* intermetallic VRh6Ir (P4/mmm): r²SCAN intensity reflection coefficient at 450 nm 77 %, intensity reflection coefficient at 550 nm 77 %, intensity reflection coefficient at 633 nm 76 %, intensity reflection coefficient at 650 nm 76 %
* K2VSe2S (P-1): HSE theoretical Eg (direct) 2.12 eV, theoretical Eg (with SOC) 2.00 eV